Computed values

Disorder due to antisite defects in trichromium silicide (Pm-3n, #223) (LRO parameter S = 0.75 (S = 1 ordered, S = 0 random), ferromagnetic starting moments, static lattice, direction-averaged) was studied in PBEsol + Kubo-Greenwood (remark: not checked against measurements), where its residual electrical resistivity of the up-spin subband alone (initial moments taken as spin up) equals 200 μΩ·cm and its ρ0↓ (↓ = spin antiparallel to the starting moments) equals 200 μΩ·cm.

Randomly distributed substitutional Al on Ni sites in trinickel aluminide (Pm-3m, #221) (defect concentration 8% on the Ni sublattice, 5.8 per 100 sites overall, FM starting configuration, frozen lattice, orientationally averaged) was studied in r2SCAN + Kubo-Greenwood on PBEsol geometries (remark: the extrapolation to zero broadening is over 20% unsure; spin-orbit coupling, which is left out, would probably raise it; any ferromagnetism of this host is weak, and may not be real; this functional tends to overestimate metals' moments), where its residual electrical resistivity of the up-spin subband alone (initial moments taken as spin up) equals 72 μΩ·cm and its ρ0↓ (↓ = spin antiparallel to the starting moments) equals 140 μΩ·cm.